Calculated properties

Zn3Ag6PdRhRu4Ge2Si [P4mm, no. 99]; GGA-PBEsol; resistivity ρ at 300 K: 9.7 μΩ·cm
AuNiAgO4 [P2/m, no. 10]; HSE; theoretical direct band gap: 1.18 eV
Nb2LaBaO3N3 (100) surface [P1, no. 1]; r²SCAN; γ_surf: 1.24 J m-2
boron trioxide (B2O3) [Pbcn, no. 60]; r²SCAN; bulk modulus: 164 GPa [expt.: B2O3 (amorphous): bulk modulus = 12.83 GPa (adiabatic, from measured elastic constants, Brillouin scattering)]
V2Te3I4 [P-3m1]; r2SCAN+D4 with the gap of HSE06, with independent particles; thin-film extinction coefficient (k) at λ = 193 nm: 1.06; film n at 193 nm: 1.67
Ru2BaH6 [Fd-3m, no. 227]; r²SCAN; bulk modulus: 99 GPa
NiAs-type PbPt (21-30) surface; r²SCAN; γ_surf: 0.77 J m-2
Bi7Ba3K4O21 [R-3m, no. 166]; r2SCAN+rVV10; lowest principal plasma energy: 3.55 eV; intermediate principal plasma energy normalized to the largest: 1; integrated solar absorptance A_sol of an optically flat surface: 58 %; T_vis (daylight, 200 nm thick film): 10 %; Q_LSP (−ε′/ε″) at 555 nm: 0.00; reflectance at 555 nm: 10 %
perovskite bismuth indate [Pna2_1, no. 33]; r²SCAN; ρ_calc: 8.73 g/cm3; atomization energy per atom: 4.18 eV/atom
AlMgCsP2 [Cccm, no. 66]; HSE; magnetic moment per atom: 0.00 μ_B/atom
MnGeO4 (021) surface [Pmn2_1, no. 31]; r²SCAN (remark: may be polar); γ_surf: 1.25 J m-2
gadolinium metaborate (GdB3O6) [P-1, no. 2]; HSE; theoretical band gap: 7.36 eV
Co2YSi2 [I4/mmm, no. 139], spin-orbit: if heavy; phonons alone in r2SCAN, at 300 K; phonon-limited electrical resistivity at 300 K (r2SCAN, including any spin-orbit correction): 12.13 μΩ·cm; electronic mean free path ℓ at T = 300 K from r²SCAN, with any spin–orbit coupling correction included: 13.1 nm
V2Nb2ZrO6 [Cmcm, no. 63]; r2SCAN+U; maximum local moment m_max: 2.21 μB; μ0M: 0.00 T; ferromagnetic stabilization energy relative to the lowest competing magnetic order: -155.8 meV per magnetic atom
Na2Ge3P3 (100) surface [C2/m, no. 12]; r²SCAN; γ_surf: 0.29 J m-2
Zn3GeP2Se2 [I-42d]; r2SCAN+rVV10; ρ_calc: 4.83 g/cm3; formation energy with respect to competing phases: 17 meV/atom; atomization energy per atom: 3.24 eV/atom